First-principles data

orthorhombic BeZn₃SeTe₂S in Pmm2 was studied in hybrid DFT (HSE06), where its calculated E_gap equals 2.15 eV. hexagonal V₄InZnC₂ in P-6m2 was studied in hybrid DFT (HSE06), where its calculated E_gap equals 0.00 eV. Within v2-sregTM, c-boron nitride (-2.4% strain applied along the [001] axis) is found to have a calculated E_gap of 4.08 eV. When unstrained BN (zincblende, F-43m) is measured, the band gap is 6.4 eV (300 K, indirect). tetragonal HfMg in P4/nmm was studied in hybrid DFT (HSE06), where its calculated E_gap equals 0.00 eV.